Relaxed structures from a DFT study of SiHCl3 adsorbed on Si-terminated CoSi2(111) precovered with 1.8 PF3 per nm²

They can include metastable forms and reference structures, such as a clean host or a free molecule. Learned potentials proposed many of the starting structures, and made any amorphous part.

A slab (Cl3Co36F6HP2Si73), relaxed in rev-vdW-DF2 with the first 54 atoms held:
121
Lattice="11.3475 0 0 -5.6737 9.8272 0 0 0 30" pbc="T T F"
Si 0 2.184 6
Si 3.783 2.184 6
Si 7.565 2.184 6
Si -1.891 5.46 6
Si 1.891 5.46 6
Si 5.674 5.46 6
Si -3.782 8.735 6
Si 0 8.735 6
Si 3.783 8.735 6
Co 1.891 1.092 6.772
Co 5.674 1.092 6.772
Co 9.456 1.092 6.772
Co 0 4.368 6.772
Co 3.783 4.368 6.772
Co 7.565 4.368 6.772
Co -1.891 7.643 6.772
Co 1.891 7.643 6.772
Co 5.674 7.643 6.772
Si 0 0 7.544
Si 3.783 0 7.544
Si 7.565 0 7.544
Si -1.891 3.276 7.544
Si 1.891 3.276 7.544
Si 5.674 3.276 7.544
Si -3.783 6.552 7.544
Si 0 6.552 7.544
Si 3.783 6.552 7.544
Si 1.891 1.092 9.088
Si 5.674 1.092 9.088
Si 9.456 1.092 9.088
Si 0 4.368 9.088
Si 3.783 4.368 9.088
Si 7.565 4.368 9.088
Si -1.891 7.643 9.088
Si 1.891 7.643 9.088
Si 5.674 7.643 9.088
Co 0 0 9.861
Co 3.783 0 9.861
Co 7.565 0 9.861
Co -1.891 3.276 9.861
Co 1.891 3.276 9.861
Co 5.674 3.276 9.861
Co -3.783 6.552 9.861
Co 0 6.552 9.861
Co 3.783 6.552 9.861
Si 0 2.184 10.633
Si 3.783 2.184 10.633
Si 7.565 2.184 10.633
Si -1.891 5.46 10.633
Si 1.891 5.46 10.633
Si 5.674 5.46 10.633
Si -3.782 8.735 10.633
Si 0 8.735 10.633
Si 3.783 8.735 10.633
Si -1.858 3.257 12.188
Si 1.903 3.291 12.186
Si 5.665 3.255 12.187
Si 0.013 6.546 12.174
Si 3.796 6.544 12.173
Si -3.769 6.57 12.187
Si -1.86 9.809 12.186
Si 1.902 9.819 12.174
Si 5.666 9.81 12.186
Co 7.577 2.174 12.915
Co -1.877 5.453 12.915
Co 5.686 5.453 12.915
Co 0.039 2.161 12.963
Co 3.764 2.16 12.963
Co 1.903 5.484 12.964
Co 0.036 8.714 12.963
Co 3.767 8.713 12.964
Co -3.771 8.762 12.963
Si 5.682 1.086 13.696
Si 9.463 1.086 13.695
Si 0.008 4.365 13.695
Si 3.791 4.364 13.694
Si 7.573 4.363 13.674
Si -1.882 7.639 13.696
Si 5.681 7.638 13.694
Si 1.897 1.088 13.789
Si 1.896 7.64 13.762
Si 7.565 2.209 15.205
Si -1.913 5.447 15.205
Si 5.696 5.447 15.204
Si 0.021 2.172 15.275
Si 3.761 2.173 15.276
Si 1.89 5.52 15.267
Si 0.051 8.706 15.265
Si 3.729 8.706 15.267
Si -3.784 8.759 15.276
Co 5.671 1.092 15.993
Co 9.455 1.092 15.993
Co -0.001 4.368 15.992
Co 3.779 4.37 15.991
Co 7.563 4.369 15.986
Co -1.893 7.645 15.993
Co 5.67 7.645 15.99
Co 1.889 1.093 16.4
Co 1.888 7.645 16.398
Si 1.889 3.384 16.649
Si -1.804 9.777 16.65
Si 5.579 9.774 16.649
Si 7.562 0.121 16.673
Si 5.678 3.284 16.666
Si 9.443 3.283 16.668
Si -0.106 6.494 16.672
Si 3.881 6.495 16.672
Si 7.56 6.543 16.665
P 1.883 1.096 18.468
P 1.885 7.646 18.465
F 0.698 1.781 19.264
F 3.068 1.78 19.265
F 1.883 6.279 19.265
F 0.703 8.332 19.267
F 3.071 8.327 19.266
F -3.792 9.555 19.265
Cl 7.476 2.465 19.941
Cl -2.094 5.301 19.923
Cl 5.907 5.42 19.919
Si 7.545 4.401 20.605
H 7.544 4.412 22.08

A slab (Cl3Co36F6HP2Si73), relaxed in rev-vdW-DF2 with the first 54 atoms held:
121
Lattice="11.3475 0 0 -5.6737 9.8272 0 0 0 30" pbc="T T F"
Si 0 2.184 6
Si 3.783 2.184 6
Si 7.565 2.184 6
Si -1.891 5.46 6
Si 1.891 5.46 6
Si 5.674 5.46 6
Si -3.782 8.735 6
Si 0 8.735 6
Si 3.783 8.735 6
Co 1.891 1.092 6.772
Co 5.674 1.092 6.772
Co 9.456 1.092 6.772
Co 0 4.368 6.772
Co 3.783 4.368 6.772
Co 7.565 4.368 6.772
Co -1.891 7.643 6.772
Co 1.891 7.643 6.772
Co 5.674 7.643 6.772
Si 0 0 7.544
Si 3.783 0 7.544
Si 7.565 0 7.544
Si -1.891 3.276 7.544
Si 1.891 3.276 7.544
Si 5.674 3.276 7.544
Si -3.783 6.552 7.544
Si 0 6.552 7.544
Si 3.783 6.552 7.544
Si 1.891 1.092 9.088
Si 5.674 1.092 9.088
Si 9.456 1.092 9.088
Si 0 4.368 9.088
Si 3.783 4.368 9.088
Si 7.565 4.368 9.088
Si -1.891 7.643 9.088
Si 1.891 7.643 9.088
Si 5.674 7.643 9.088
Co 0 0 9.861
Co 3.783 0 9.861
Co 7.565 0 9.861
Co -1.891 3.276 9.861
Co 1.891 3.276 9.861
Co 5.674 3.276 9.861
Co -3.783 6.552 9.861
Co 0 6.552 9.861
Co 3.783 6.552 9.861
Si 0 2.184 10.633
Si 3.783 2.184 10.633
Si 7.565 2.184 10.633
Si -1.891 5.46 10.633
Si 1.891 5.46 10.633
Si 5.674 5.46 10.633
Si -3.782 8.735 10.633
Si 0 8.735 10.633
Si 3.783 8.735 10.633
Si -1.858 3.256 12.188
Si 1.903 3.29 12.186
Si 5.665 3.254 12.187
Si 0.013 6.546 12.174
Si 3.796 6.544 12.173
Si -3.769 6.569 12.187
Si -1.86 9.809 12.186
Si 1.903 9.818 12.174
Si 5.667 9.809 12.186
Co 7.578 2.174 12.915
Co -1.877 5.453 12.915
Co 5.686 5.452 12.915
Co 0.039 2.161 12.963
Co 3.765 2.16 12.963
Co 1.904 5.483 12.963
Co 0.036 8.714 12.963
Co 3.768 8.712 12.964
Co -3.771 8.762 12.963
Si 5.682 1.086 13.695
Si 9.463 1.085 13.695
Si 0.009 4.365 13.694
Si 3.791 4.364 13.694
Si 7.573 4.362 13.674
Si -1.882 7.638 13.696
Si 5.681 7.637 13.694
Si 1.898 1.088 13.789
Si 1.897 7.64 13.762
Si 7.565 2.208 15.205
Si -1.913 5.446 15.205
Si 5.696 5.446 15.204
Si 0.021 2.171 15.275
Si 3.762 2.173 15.276
Si 1.89 5.52 15.266
Si 0.052 8.705 15.265
Si 3.73 8.706 15.266
Si -3.783 8.758 15.276
Co 5.672 1.091 15.992
Co 9.456 1.092 15.992
Co 0 4.368 15.992
Co 3.78 4.369 15.991
Co 7.564 4.368 15.986
Co -1.892 7.644 15.993
Co 5.671 7.645 15.991
Co 1.889 1.093 16.4
Co 1.889 7.644 16.398
Si 1.889 3.384 16.649
Si -1.803 9.776 16.65
Si 5.579 9.774 16.649
Si 7.562 0.12 16.672
Si 5.679 3.283 16.666
Si 9.444 3.282 16.667
Si -0.106 6.493 16.672
Si 3.882 6.494 16.672
Si 7.561 6.543 16.666
P 1.883 1.097 18.468
P 1.886 7.646 18.465
F 0.698 1.782 19.263
F 3.068 1.781 19.265
F 1.888 6.279 19.266
F 0.703 8.329 19.267
F 3.071 8.33 19.265
F -3.792 9.556 19.265
Cl 7.512 2.423 19.922
Cl -2.089 5.277 19.924
Cl 5.913 5.363 19.919
Si 7.56 4.354 20.6
H 7.557 4.355 22.075

A slab (Cl3Co36F6HP2Si73), relaxed in rev-vdW-DF2 with the first 54 atoms held:
121
Lattice="11.3475 0 0 -5.6737 9.8272 0 0 0 30" pbc="T T F"
Si 0 2.184 6
Si 3.783 2.184 6
Si 7.565 2.184 6
Si -1.891 5.46 6
Si 1.891 5.46 6
Si 5.674 5.46 6
Si -3.782 8.735 6
Si 0 8.735 6
Si 3.783 8.735 6
Co 1.891 1.092 6.772
Co 5.674 1.092 6.772
Co 9.456 1.092 6.772
Co 0 4.368 6.772
Co 3.783 4.368 6.772
Co 7.565 4.368 6.772
Co -1.891 7.643 6.772
Co 1.891 7.643 6.772
Co 5.674 7.643 6.772
Si 0 0 7.544
Si 3.783 0 7.544
Si 7.565 0 7.544
Si -1.891 3.276 7.544
Si 1.891 3.276 7.544
Si 5.674 3.276 7.544
Si -3.783 6.552 7.544
Si 0 6.552 7.544
Si 3.783 6.552 7.544
Si 1.891 1.092 9.088
Si 5.674 1.092 9.088
Si 9.456 1.092 9.088
Si 0 4.368 9.088
Si 3.783 4.368 9.088
Si 7.565 4.368 9.088
Si -1.891 7.643 9.088
Si 1.891 7.643 9.088
Si 5.674 7.643 9.088
Co 0 0 9.861
Co 3.783 0 9.861
Co 7.565 0 9.861
Co -1.891 3.276 9.861
Co 1.891 3.276 9.861
Co 5.674 3.276 9.861
Co -3.783 6.552 9.861
Co 0 6.552 9.861
Co 3.783 6.552 9.861
Si 0 2.184 10.633
Si 3.783 2.184 10.633
Si 7.565 2.184 10.633
Si -1.891 5.46 10.633
Si 1.891 5.46 10.633
Si 5.674 5.46 10.633
Si -3.782 8.735 10.633
Si 0 8.735 10.633
Si 3.783 8.735 10.633
Si -1.858 3.257 12.188
Si 1.903 3.291 12.186
Si 5.665 3.255 12.187
Si 0.013 6.546 12.174
Si 3.796 6.544 12.173
Si -3.769 6.57 12.187
Si -1.86 9.809 12.186
Si 1.903 9.819 12.174
Si 5.666 9.81 12.186
Co 7.577 2.175 12.915
Co -1.877 5.454 12.915
Co 5.686 5.453 12.915
Co 0.039 2.162 12.963
Co 3.764 2.161 12.963
Co 1.903 5.484 12.964
Co 0.036 8.715 12.963
Co 3.768 8.713 12.964
Co -3.771 8.763 12.963
Si 5.682 1.087 13.696
Si 9.463 1.086 13.694
Si 0.008 4.365 13.695
Si 3.791 4.364 13.694
Si 7.573 4.363 13.674
Si -1.882 7.639 13.695
Si 5.681 7.638 13.694
Si 1.897 1.088 13.789
Si 1.897 7.64 13.762
Si 7.565 2.209 15.205
Si -1.913 5.447 15.205
Si 5.696 5.447 15.204
Si 0.021 2.172 15.275
Si 3.761 2.173 15.276
Si 1.89 5.52 15.266
Si 0.051 8.706 15.265
Si 3.729 8.706 15.266
Si -3.784 8.759 15.276
Co 5.672 1.093 15.993
Co 9.455 1.092 15.992
Co -0.001 4.368 15.992
Co 3.779 4.37 15.991
Co 7.563 4.369 15.986
Co -1.893 7.645 15.992
Co 5.67 7.645 15.991
Co 1.889 1.093 16.4
Co 1.888 7.645 16.398
Si 1.889 3.385 16.649
Si -1.804 9.777 16.65
Si 5.579 9.775 16.649
Si 7.562 0.121 16.672
Si 5.679 3.284 16.666
Si 9.444 3.283 16.667
Si -0.106 6.494 16.672
Si 3.881 6.495 16.673
Si 7.561 6.543 16.666
P 1.883 1.097 18.468
P 1.885 7.647 18.464
F 0.697 1.781 19.264
F 3.067 1.782 19.265
F 1.887 6.28 19.266
F 0.701 8.329 19.266
F 3.068 8.332 19.266
F -3.791 9.556 19.265
Cl 7.622 2.435 19.925
Cl 5.869 5.286 19.925
Cl -2.133 5.379 19.925
Si 7.568 4.367 20.603
H 7.568 4.367 22.078

A slab (Cl3Co36F6HP2Si73), relaxed in rev-vdW-DF2 with the first 54 atoms held:
121
Lattice="11.3475 0 0 -5.6737 9.8272 0 0 0 30" pbc="T T F"
Si 0 2.184 6
Si 3.783 2.184 6
Si 7.565 2.184 6
Si -1.891 5.46 6
Si 1.891 5.46 6
Si 5.674 5.46 6
Si -3.782 8.735 6
Si 0 8.735 6
Si 3.783 8.735 6
Co 1.891 1.092 6.772
Co 5.674 1.092 6.772
Co 9.456 1.092 6.772
Co 0 4.368 6.772
Co 3.783 4.368 6.772
Co 7.565 4.368 6.772
Co -1.891 7.643 6.772
Co 1.891 7.643 6.772
Co 5.674 7.643 6.772
Si 0 0 7.544
Si 3.783 0 7.544
Si 7.565 0 7.544
Si -1.891 3.276 7.544
Si 1.891 3.276 7.544
Si 5.674 3.276 7.544
Si -3.783 6.552 7.544
Si 0 6.552 7.544
Si 3.783 6.552 7.544
Si 1.891 1.092 9.088
Si 5.674 1.092 9.088
Si 9.456 1.092 9.088
Si 0 4.368 9.088
Si 3.783 4.368 9.088
Si 7.565 4.368 9.088
Si -1.891 7.643 9.088
Si 1.891 7.643 9.088
Si 5.674 7.643 9.088
Co 0 0 9.861
Co 3.783 0 9.861
Co 7.565 0 9.861
Co -1.891 3.276 9.861
Co 1.891 3.276 9.861
Co 5.674 3.276 9.861
Co -3.783 6.552 9.861
Co 0 6.552 9.861
Co 3.783 6.552 9.861
Si 0 2.184 10.633
Si 3.783 2.184 10.633
Si 7.565 2.184 10.633
Si -1.891 5.46 10.633
Si 1.891 5.46 10.633
Si 5.674 5.46 10.633
Si -3.782 8.735 10.633
Si 0 8.735 10.633
Si 3.783 8.735 10.633
Si -1.86 3.256 12.188
Si 1.903 3.29 12.186
Si 5.665 3.254 12.187
Si 0.013 6.547 12.174
Si 3.797 6.544 12.173
Si -3.768 6.57 12.187
Si -1.859 9.809 12.187
Si 1.901 9.818 12.174
Si 5.667 9.809 12.186
Co 7.576 2.174 12.916
Co -1.878 5.454 12.915
Co 5.687 5.452 12.914
Co 0.038 2.16 12.961
Co 3.765 2.16 12.964
Co 1.905 5.484 12.961
Co 0.035 8.714 12.965
Co 3.767 8.713 12.963
Co -3.77 8.763 12.963
Si 5.682 1.086 13.7
Si 9.462 1.086 13.696
Si 0.009 4.365 13.688
Si 3.792 4.364 13.694
Si 7.573 4.362 13.675
Si -1.883 7.638 13.701
Si 5.681 7.638 13.69
Si 1.897 1.089 13.789
Si 1.896 7.64 13.762
Si 7.563 2.207 15.205
Si -1.913 5.445 15.205
Si 5.697 5.445 15.203
Si 0.019 2.171 15.273
Si 3.763 2.173 15.278
Si 1.893 5.52 15.263
Si 0.049 8.706 15.268
Si 3.728 8.707 15.265
Si -3.783 8.76 15.277
Co 5.67 1.091 15.999
Co 9.454 1.092 15.994
Co 0.001 4.367 15.98
Co 3.782 4.369 15.991
Co 7.564 4.367 15.989
Co -1.895 7.642 16.003
Co 5.67 7.646 15.983
Co 1.886 1.095 16.399
Co 1.889 7.644 16.397
Si 1.889 3.387 16.642
Si 5.578 9.772 16.647
Si 7.561 0.119 16.675
Si 5.681 3.284 16.675
Si 9.444 3.284 16.669
Si -0.102 6.49 16.667
Si 3.885 6.495 16.67
Si 7.555 6.54 16.66
Si -1.808 9.778 16.656
P 1.858 1.13 18.466
P 1.902 7.634 18.465
F 0.678 1.844 19.24
F 3.048 1.796 19.267
F 1.911 6.264 19.256
F 0.717 8.308 19.276
F 3.085 8.322 19.259
F -3.853 9.598 19.282
H -1.968 7.678 19.636
Cl -1.346 4.88 19.991
Cl 6.931 6.193 20.087
Si -2.431 6.552 20.466
Cl -2.192 6.984 22.447

A slab (Cl3Co36F6HP2Si73), relaxed in rev-vdW-DF2 with the first 54 atoms held:
121
Lattice="11.3475 0 0 -5.6737 9.8272 0 0 0 30" pbc="T T F"
Si 0 2.184 6
Si 3.783 2.184 6
Si 7.565 2.184 6
Si -1.891 5.46 6
Si 1.891 5.46 6
Si 5.674 5.46 6
Si -3.782 8.735 6
Si 0 8.735 6
Si 3.783 8.735 6
Co 1.891 1.092 6.772
Co 5.674 1.092 6.772
Co 9.456 1.092 6.772
Co 0 4.368 6.772
Co 3.783 4.368 6.772
Co 7.565 4.368 6.772
Co -1.891 7.643 6.772
Co 1.891 7.643 6.772
Co 5.674 7.643 6.772
Si 0 0 7.544
Si 3.783 0 7.544
Si 7.565 0 7.544
Si -1.891 3.276 7.544
Si 1.891 3.276 7.544
Si 5.674 3.276 7.544
Si -3.783 6.552 7.544
Si 0 6.552 7.544
Si 3.783 6.552 7.544
Si 1.891 1.092 9.088
Si 5.674 1.092 9.088
Si 9.456 1.092 9.088
Si 0 4.368 9.088
Si 3.783 4.368 9.088
Si 7.565 4.368 9.088
Si -1.891 7.643 9.088
Si 1.891 7.643 9.088
Si 5.674 7.643 9.088
Co 0 0 9.861
Co 3.783 0 9.861
Co 7.565 0 9.861
Co -1.891 3.276 9.861
Co 1.891 3.276 9.861
Co 5.674 3.276 9.861
Co -3.783 6.552 9.861
Co 0 6.552 9.861
Co 3.783 6.552 9.861
Si 0 2.184 10.633
Si 3.783 2.184 10.633
Si 7.565 2.184 10.633
Si -1.891 5.46 10.633
Si 1.891 5.46 10.633
Si 5.674 5.46 10.633
Si -3.782 8.735 10.633
Si 0 8.735 10.633
Si 3.783 8.735 10.633
Si 0.014 0.018 12.187
Si 1.923 3.258 12.186
Si 5.685 3.267 12.174
Si 9.449 3.258 12.186
Si -3.749 6.533 12.188
Si 3.774 6.531 12.187
Si 0.012 6.567 12.186
Si -1.878 9.822 12.174
Si 1.905 9.82 12.173
Co 5.687 5.45 12.915
Co -3.768 8.729 12.915
Co 3.795 8.729 12.915
Co 0.012 2.211 12.963
Co 3.819 2.163 12.963
Co 7.55 2.162 12.964
Co -1.852 5.437 12.963
Co 1.873 5.437 12.963
Co 0.013 8.76 12.964
Si 1.901 1.088 13.696
Si 9.464 1.087 13.694
Si 3.791 4.362 13.695
Si 7.572 4.362 13.695
Si -1.882 7.641 13.694
Si 1.9 7.64 13.695
Si 5.682 7.639 13.674
Si 5.679 1.089 13.762
Si 0.007 4.364 13.789
Si 5.674 5.485 15.205
Si -3.804 8.723 15.204
Si 3.805 8.723 15.204
Si -0.001 2.208 15.276
Si 3.834 2.154 15.265
Si 7.512 2.155 15.266
Si -1.87 5.448 15.275
Si 1.871 5.449 15.276
Si -0.001 8.796 15.266
Co 1.89 1.094 15.993
Co 9.453 1.094 15.99
Co 3.781 4.368 15.992
Co 7.565 4.369 15.992
Co -1.891 7.644 15.991
Co 1.889 7.646 15.991
Co 5.673 7.645 15.986
Co 5.671 1.094 16.398
Co -0.002 4.369 16.4
Si 1.979 3.226 16.65
Si 9.362 3.224 16.649
Si -0.002 6.66 16.649
Si 5.671 3.397 16.672
Si 3.788 6.56 16.666
Si 7.553 6.559 16.667
Si -1.997 9.769 16.672
Si 1.99 9.771 16.673
Si 5.67 9.819 16.666
P 5.668 1.096 18.464
P -0.008 4.373 18.468
F 4.486 1.782 19.266
F 6.854 1.776 19.266
F -0.009 3.005 19.265
F -1.193 5.059 19.264
F 1.177 5.056 19.265
F -0.009 9.556 19.265
Cl 5.58 5.729 19.927
Cl -3.94 8.532 19.926
Cl 4.066 8.714 19.927
Si 5.684 7.658 20.605
H 5.685 7.658 22.079
